Calculated properties

monoclinic Ag2Au6BiSb (C2, no. 5) by HISS → electronic DOS in a window of about ±0.2 eV centered on the Fermi energy 0.283 states/eV per atom